First-principles data

Calculations on the Ni(CO)$_4$/SiH$_3$CH$_3$ thermal ALD process for Ni$_2$Si on Ni-terminated δ-Ni$_2$Si(100) (indexed with b < a < c) (doses: 10 Pa for 2 s then 100 Pa for 10 s, with 5 s purges) with a mean-field microkinetic model on RPBE//rev-vdW-DF2 (worse than guessing on published processes) (remark: this model missed its lab check; growth from the precursor alone may be false; the model has no sink for the precursor's carbon, so any that stays limits growth; saturation is unsure, as dense layers rebuild the surface; unlimited, CVD-like growth from an endless supply of gas, off the film's composition, with solid C favoured; the amount may depend on the film's assumed reach) yield a net growth per cycle (GPC) of Ni at 100 °C of 97 atoms/nm² and a net growth per cycle (GPC) of Si at 100 °C of 140 atoms/nm².